DFT results

crystal  system  method  remark  ¹⁷O NMR quadrupolar coupling parameter C_Q [MHz]
amorphous InGaZnO4 with a low mass density of 5.53 g cm⁻³  O atom (bonded to 2 In and 1 Ga at 1.84 to 2.15 Å), defect-free, quenched sample 2  LAK on r²SCAN geometries  such values missed their lab check; a learned potential made the glass  4.87